Calculated properties

When NaAuS (#63) is calculated with r2SCAN meta-GGA (remark: without LO-TO splitting), the highest Γ-point phonon frequency is 355 1/cm. When Y3Ni2Ag (#123) is calculated with DFT-LDA (remark: doubtful: it includes the strain energy of another functional's geometry), the formation energy from the elements is -0.3 eV per atom. When CsKS (#216) is calculated with PBEsol+D3, the calculated lowest direct band-gap energy E_dir is 2.528 eV. When Ba2CaO3 (#15) is calculated with DFT (PBEsol), the calculated E_gap is 3.2 eV.